r²SCAN run on BeHg4S5 [I-4] finished: me* = 0.08 m_0
GGA-PBEsol run on PdGaF6 [P-1] finished: ΔHf = -1.86 eV/atom
GGA-PBEsol run on Y2Cr2CoAl [C2/m] finished: Cr–neighbour distance averaged over the 12 closest atoms = 2.819 Å, Co–neighbour distance averaged over the 12 closest atoms = 2.815 Å
HSE run on Na2MgSnSe4 [I-4], sodium-site lithium (site 1 of 2), 1 in 8 (remark: doubtful: it relaxed to a cell whose proportions differ from the given one's by over 8%) finished: calculated widest DOS gap near the Fermi level EF = 2.814 eV, calculated E_gap (HOMO-LUMO) = 2.814 eV
r2SCAN+SOC run on RuPt4 [I4/m], neutral vacant platinum site, 30-atom cell finished: density of states N(E) averaged over approximately EF ± 0.4 eV = 1.215 states/eV per atom
r²SCAN run on Hf2MoO6 [C2/m] finished: ΔHf = -3.12 eV/atom
MACE-MPA-0 (machine-learned potential) run on CoNiCuAl3 [P4mm] finished: elastic stiffness c44 = 107.5 GPa, ν (Hill average) = 0.310, polycrystalline P-wave velocity = 6.555 km s⁻¹, S-wave velocity of the polycrystalline material = 3.442 km s⁻¹, Debye temperature from elastic constants = 498.2 K
r²SCAN run on Y3Si (010) surface [Pnma], 9.0 Å film finished: density of states N(E) averaged over approximately EF ± 0.2 eV = 1.089 states/eV per atom
DFT-LDA run on ordered AlSCl0.5Br0.5 [Cm], neutral vacant bromine site, 36-atom cell finished: total spin moment per cell = 1 μB, largest local spin magnetic moment μ_spin = 0.226 μB
GGA-PBEsol run on ordered In0.75Ga0.25P0.75Sb0.25 [Amm2] finished: calculated E_gap (HOMO-LUMO) = 0.137 eV
GGA-PBEsol run on Pb4O2SBr2 (010) surface [C2/m], 6.1 Å film finished: calculated smallest direct gap = 1.365 eV
r²SCAN run on Ba3AgAu3In2 [Cm] finished: V/N = 29.6 Å³ per atom